Computed values

When tetragonal ordered FeCoNiGa<sub>0.5</sub>Al<sub>0.5</sub> [P-4m2, No. 115] is calculated with r2SCAN, the plasma frequency is 6.32 eV, the rms Fermi velocity is 6.33 ×10⁵ m/s, the resistivity times mean free path is 10.7 ×10⁻¹⁶ Ω m², the lowest plasma frequency is 6.10 eV, the highest plasma frequency is 6.43 eV and the resistivity times mean free path along best axis is 10.4 ×10⁻¹⁶ Ω m².
We ran r2SCAN on hexagonal Au<sub>7</sub>Ga<sub>2</sub> [P-62m, No. 189] and found that its plasma frequency is 5.10 eV, its rms Fermi velocity is 8.23 ×10⁵ m/s, its resistivity times mean free path is 16.3 ×10⁻¹⁶ Ω m², its lowest plasma frequency is 4.45 eV, its highest plasma frequency is 5.39 eV and its resistivity times mean free path along best axis is 14.9 ×10⁻¹⁶ Ω m².
We ran r2SCAN on Ba2Zn5Al3 [P-4m2] and found that its plasma frequency is 4.33 eV, its rms Fermi velocity is 5.37 ×10⁵ m/s, its resistivity times mean free path is 15.8 ×10⁻¹⁶ Ω m², its lowest plasma frequency is 3.55 eV, its highest plasma frequency is 4.67 eV and its resistivity times mean free path along best axis is 13.2 ×10⁻¹⁶ Ω m².
We ran r2SCAN on orthorhombic La<sub>2</sub>Pd<sub>5</sub>Pt<sub>5</sub> [Pmmm, No. 47] and found that its plasma frequency is 4.31 eV, its rms Fermi velocity is 4.13 ×10⁵ m/s, its resistivity times mean free path is 12.4 ×10⁻¹⁶ Ω m², its lowest plasma frequency is 3.62 eV, its highest plasma frequency is 4.88 eV and its resistivity times mean free path along best axis is 9.11 ×10⁻¹⁶ Ω m².
When tetragonal Y<sub>2</sub>NiGa<sub>12</sub> [P4/nbm, No. 125] is calculated with r2SCAN, the plasma frequency is 3.97 eV, the rms Fermi velocity is 7.09 ×10⁵ m/s, the resistivity times mean free path is 25.5 ×10⁻¹⁶ Ω m², the lowest plasma frequency is 2.43 eV, the highest plasma frequency is 4.55 eV and the resistivity times mean free path along best axis is 20.1 ×10⁻¹⁶ Ω m².
When MnPt6In [P4/mmm] is calculated with r2SCAN, the plasma frequency is 5.26 eV, the rms Fermi velocity is 4.55 ×10⁵ m/s, the resistivity times mean free path is 9.00 ×10⁻¹⁶ Ω m², the lowest plasma frequency is 5.07 eV, the highest plasma frequency is 5.35 eV and the resistivity times mean free path along best axis is 8.80 ×10⁻¹⁶ Ω m².
When tetragonal Ba<sub>2</sub>Ir<sub>3</sub>PdSn<sub>4</sub> [P-4m2, No. 115] is calculated with r2SCAN, the plasma frequency is 3.39 eV, the rms Fermi velocity is 3.92 ×10⁵ m/s, the resistivity times mean free path is 18.2 ×10⁻¹⁶ Ω m², the lowest plasma frequency is 1.69 eV, the highest plasma frequency is 3.98 eV and the resistivity times mean free path along best axis is 13.4 ×10⁻¹⁶ Ω m².
We ran r2SCAN on trigonal Mg<sub>4</sub>Ag<sub>2</sub>Zn<sub>3</sub> [P-3m1, No. 164] and found that its plasma frequency is 7.10 eV, its rms Fermi velocity is 11.9 ×10⁵ m/s, its resistivity times mean free path is 12.1 ×10⁻¹⁶ Ω m², its lowest plasma frequency is 6.24 eV, its highest plasma frequency is 7.49 eV and its resistivity times mean free path along best axis is 10.9 ×10⁻¹⁶ Ω m².
When monoclinic Ca<sub>2</sub>Rh<sub>3</sub>As<sub>2</sub> [C2/m, No. 12] is calculated with r2SCAN, the plasma frequency is 3.23 eV, the rms Fermi velocity is 3.48 ×10⁵ m/s, the resistivity times mean free path is 18.9 ×10⁻¹⁶ Ω m², the lowest plasma frequency is 1.98 eV, the highest plasma frequency is 4.04 eV and the resistivity times mean free path along best axis is 12.6 ×10⁻¹⁶ Ω m².
When TiTa2Ge2 [P4/mbm] is calculated with r2SCAN, the plasma frequency is 2.44 eV, the rms Fermi velocity is 3.78 ×10⁵ m/s, the resistivity times mean free path is 33.9 ×10⁻¹⁶ Ω m², the lowest plasma frequency is 2.36 eV, the highest plasma frequency is 2.60 eV and the resistivity times mean free path along best axis is 29.8 ×10⁻¹⁶ Ω m².
We ran r2SCAN on tetragonal Ca<sub>2</sub>Pd<sub>3</sub>PtSb<sub>4</sub> [P-4m2, No. 115] and found that its plasma frequency is 4.04 eV, its rms Fermi velocity is 6.12 ×10⁵ m/s, its resistivity times mean free path is 19.6 ×10⁻¹⁶ Ω m², its lowest plasma frequency is 3.39 eV, its highest plasma frequency is 4.32 eV and its resistivity times mean free path along best axis is 17.0 ×10⁻¹⁶ Ω m².
When ScZr2Sn2 [P4/mbm] is calculated with r2SCAN, the plasma frequency is 2.05 eV, the rms Fermi velocity is 2.61 ×10⁵ m/s, the resistivity times mean free path is 32.2 ×10⁻¹⁶ Ω m², the lowest plasma frequency is 1.69 eV, the highest plasma frequency is 2.63 eV and the resistivity times mean free path along best axis is 18.6 ×10⁻¹⁶ Ω m².
We ran r2SCAN+rVV10 on monoclinic Ni<sub>3</sub>CoSe<sub>8</sub> [C2/m, No. 12] and found that its plasma frequency is 3.16 eV, its rms Fermi velocity is 5.03 ×10⁵ m/s, its resistivity times mean free path is 27.7 ×10⁻¹⁶ Ω m², its lowest plasma frequency is 2.82 eV, its highest plasma frequency is 3.34 eV and its resistivity times mean free path along best axis is 26.6 ×10⁻¹⁶ Ω m².
When YNiCu2Zn [Imm2] is calculated with r2SCAN, the plasma frequency is 5.38 eV, the rms Fermi velocity is 5.76 ×10⁵ m/s, the resistivity times mean free path is 10.4 ×10⁻¹⁶ Ω m², the lowest plasma frequency is 4.51 eV, the highest plasma frequency is 5.80 eV and the resistivity times mean free path along best axis is 8.96 ×10⁻¹⁶ Ω m².
We ran r2SCAN on orthorhombic Sr<sub>2</sub>Ag<sub>5</sub>Zn<sub>5</sub> [Pmmm, No. 47] and found that its plasma frequency is 6.09 eV, its rms Fermi velocity is 8.60 ×10⁵ m/s, its resistivity times mean free path is 12.3 ×10⁻¹⁶ Ω m², its lowest plasma frequency is 5.14 eV, its highest plasma frequency is 7.06 eV and its resistivity times mean free path along best axis is 9.85 ×10⁻¹⁶ Ω m².
When tetragonal ordered Mg<sub>2.5</sub>Zn<sub>0.5</sub>Pd<sub>2</sub> [P4/mmm, No. 123] is calculated with r2SCAN, the plasma frequency is 6.46 eV, the rms Fermi velocity is 9.14 ×10⁵ m/s, the resistivity times mean free path is 11.3 ×10⁻¹⁶ Ω m², the lowest plasma frequency is 5.79 eV, the highest plasma frequency is 6.77 eV and the resistivity times mean free path along best axis is 9.91 ×10⁻¹⁶ Ω m².